Calculated properties

* LiAsSe2 (#9): HSE06 energy relative to the most stable decomposition products 8 meV atom⁻¹
* KBaTeBr (#156): vdW-DF-cx total magnetic moment per atom 0.00 μB per atom